We ran r2SCAN+rVV10 on C5H6N2O2 (Ibam) and found that its conduction-band effective mass is 6.30 m_e. We ran r2SCAN+U on rhombohedral TlBe2CrF8 (R-3, No. 148) and found that its conduction-band effective mass is 47.00 m_e.